DD-PBE0 on HSE06 geometries run on monoclinic hafnium(IV) oxide (P2_1/c), carbon at an interstitial site, charge +1, spin 1/2, about C1 symmetry, nucleus: Hf with 7 O at 2.07 to 2.22 Å and 1 C at 2.39 Å, 2.39 Å from the atom with the most spin (remark: the isotropic part lacks core polarization) finished: Hf-177 isotropic HFCC = -20.7 MHz, axial part (A∥ − A_iso)/2 of the ¹⁷⁷Hf hyperfine tensor = 3.85 MHz